DFT results

When the Hf(Al)–V(N) center in wurtzite AlN (P63mc) (charge +1, spin 1/2, about Cs symmetry, nucleus: Al with 4 N at 1.87 to 1.90 Å, 3.28 Å from the atom with the most spin, mean of 2 alike) is calculated with PBEsol on HSE06 geometries, the quadrupole coupling constant CQ(²⁷Al) is -2.69 MHz and the Voronoi spin population of the atom is 0.003 electrons.
When a 6-atom Zn cluster on bare RuAl(110) (lowest flat-lying form) is calculated with PBEsol, the d_min(Zn-Zn) in the cluster is 2.58 Å, the closest contact with a surface Ru atom is 2.43 Å, the net atomic charge summed over the cluster, Bader method is 0.35 e, the cluster net spin magnetic moment from Hirshfeld analysis is 0.0 μ_B and the adhesion energy from a single-point free-cluster reference at the supported geometry (positive if bound) is 11.51 eV.
When a Ga atom (bonded to 5 O at 1.86 to 2.00 Å) in amorphous ternary oxide containing indium and gallium in a mole ratio of 3 to 1 (defect-free, melt-quenched sample 7) is calculated with r2SCAN (remark: such values missed their lab check; a learned potential made the glass), the ⁷¹Ga quadrupole coupling C_Q (eQV_zz/h) is 19.5 MHz and the η (EFG) is 0.67.
When Pca2₁ ZrO2:C (1.56% anion-site substitution, 1.56% of O sites vacant for charge compensation) (Zr32CO62 supercell, cell shape and volume relaxed to zero stress) is calculated with LDA (remark: not checked against measurements), the a-axis lattice parameter is 5.188 Å, the b is 5.037 Å and the c-axis lattice parameter is 5.054 Å.
We ran DD-PBE0 on HSE06 geometries on a Ca(Si) center in 4H-SiC (P63mc) (4H polytype, charge 0, spin 1, on the quasi-cubic site of Si, about Cs symmetry, nucleus: Si with 4 C at 1.87 to 1.89 Å, 4.49 Å from the atom with the most spin, mean of 2 alike) (remark: the isotropic part lacks core polarization) and found that its ²⁹Si isotropic hf coupling (Axx + Ayy + Azz)/3 is -4.45 MHz and its b(²⁹Si) (A∥ = a + 2b) is -1.02 MHz.
When the band of the Si-O stretch of O bonded to Hf and Si (mixed with the Hf-O stretch of O bonded to Hf and Si; one mode per cell) at the reacting site before the step Hf-O-H* + GaMe3 → Hf-O-GaMe2* + CH4 (earlier: HfCl4 binds at O-H and loses Cl as HCl, then H2O replaces the grafted group's Cl with OH, releasing HCl (three times)) on α-cristobalite SiO2(101) surface with 4.9 single silanol groups per nm² (slab model with a cell area of 1.6 nm²) is calculated with PBEsol (remark: not checked against measurements), the IR intensity per cell with the field normal to the surface is 180 km/mol.
When one Xe atom on freestanding graphene perforated by a six-carbon, single-hexagon pore (saddle-point configuration for penetration) is calculated with HSE06-D3(BJ) on r2SCAN+rVV10 geometries, the largest absolute site moment pointing against the main moment, in its PAW sphere is 0.57 μ_B and the μ_max (PAW sphere) is 0.57 μ_B.
We ran HSE06 on r2SCAN geometries on an O atom (bonded to 1 Ga and 2 Zn; 3.06 Å from the defect) at an O vacancy holding two H (charge 0; as two H on metals; the missing O was bonded to 4 Zn; nearest metals Zn at 1.6 Å, Zn at 2.1 Å, Zn at 2.1 Å, Zn at 2.7 Å and Zn at 3.5 Å) in amorphous ternary oxide containing gallium and zinc in a mole ratio of 1 to 5 (remark: such values missed their lab check; a learned potential made the glass; includes a lasting rearrangement of the glass) and found that its ¹⁷O C_Q is 5.24 MHz.
We ran HSE06 on a regular Si atom (as a self-trapping site) near the interface of SiO2 on Si3N4 (2.4 Å into the amorphous Si3N4 from interface 1, at a site bonded to 4 N, Fermi level at the VBM of amorphous Si3N4) (remark: one site in one model; not checked against measurements) and found that its E_form in charge state q = 0, referenced to the as-built neutral configuration is 0.00 eV, its E_form in charge state q = -1, referenced to the as-built neutral configuration is 3.37 eV and its E_form in charge state q = -2, referenced to the as-built neutral configuration is 7.56 eV.
We ran r2SCAN+rVV10 on a surface Ta atom (bonded to H and 5 N; 0.6 Å below the adsorbate-free surface's top heavy atom; one of 3 alike) beside intact adsorbed trisilylamine on uncovered, distorted (100) face of TaN in its cubic phase (adsorbate coverage of 0.65 per nm²) (remark: the thin slab distorts; the surface is metastable, as it has a lower form; at best metastable, as a reacted form is lower; a bond of the surface opens) and found that its length of the Ta–H bond is 1.98 Å, its Ta-N bond length (min) is 2.18 Å and its longest Ta–N bond is 2.33 Å.
When an O atom (bonded to 3 In and 1 Ga; 3.01 Å from the defect) at interstitial H (charge +1; as a hydroxyl; nearest metals In at 2.6 Å, In at 2.6 Å, Ga at 2.6 Å, Ga at 2.7 Å and In at 3.0 Å) in a-In–Ga–Zn–O with cation ratio In:Ga:Zn = 3:2:1 is calculated with LAK on r2SCAN geometries (remark: such values missed their lab check; a learned potential made the glass), the ¹⁷O C_Q is 2.95 MHz.
We ran r2SCAN on an O atom (bonded to 2 In and 2 Ga; 3.51 Å from the defect) at an O vacancy (charge 0; the missing O was bonded to 1 In, 1 Ga and 2 Zn; nearest metals Zn at 1.7 Å, In at 1.7 Å, Zn at 1.8 Å, Ga at 2.4 Å and Ga at 3.6 Å) in a-In–Ga–Zn–O with cation ratio In:Ga:Zn = 1:4:1 (remark: such values missed their lab check; a learned potential made the glass) and found that its ¹⁷O C_Q is -2.99 MHz and its η (EFG) is 0.34.
We ran B3LYP-D4/C-PCM on the first reaction intermediate in the aqueous-phase scission of the Si–N linkage of SiF3–NHSi(NH2)3 (modelling SiNₓ) by F⁻ (3 further explicit waters, etchant at 1 mol/L, associative path; at this point: adduct) and found that its internuclear distance of the scissile Si–N bond to the leaving group is 1.710 Å.
When solute Ni atoms in TiSi (Pnma) (Δμi ≤ 0 and vacancy E_f ≥ 0 as the only bounds on the rich limits, no limits from other compounds) is calculated with r2SCAN (remark: this method missed its lab check; this route is in doubt), the Ti-rich equilibrium activation enthalpy of diffusion via V_Si, with its most stable site as the zero of energy is 3.98 eV and the equilibrium activation energy Q for diffusion via Si vacancies in the Si-rich limit, measured from its lowest-energy site is 5.59 eV.
We ran r2SCAN on normal-density amorphous SiO2 prepared by bond switching with a single La interstitial (charge 0 e, most stable site in each amorphous cell, cell-averaged) (remark: this method missed its lab check; the glass is a bond-switching model) and found that its nearest-neighbour distance from La is 2.17 Å.
We ran r2SCAN-D4//rev-vdW-DF2 on HgI2 sublimation (layered solid with P42/nmc symmetry and 2 formula units per primitive unit cell) (remark: the same calculation in rev-vdW-DF2 missed its lab check on differences between like compounds; the volume may be wrong, to judge by measurements) and found that its E_sub (no ZPE or thermal corrections) is 79.0 kJ mol⁻¹, its enthalpy of sublimation at 298 K is 75.4 kJ mol⁻¹ and its D4 dispersion correction to the static sublimation energy is 30.3 kJ mol⁻¹.